DFT results

Crystal, Symmetry, System, Functional, Computed E_g [eV]
Ba3TaNbCrO9, P3m1, -, HSE06, 0.0
ordered BaMg2Te2.5S0.5, C2, -, HSE06, 1.6
Ta3W2Mo, -, "(100) surface slab, approximately 8 Å thick, indexed in the ordered unit cell, with Co on the outermost W sites", HSE06, 0.0
CaMgAu2, R-3m, "(11-20) surface, 4.7 Å thick layer", HSE06, 0.0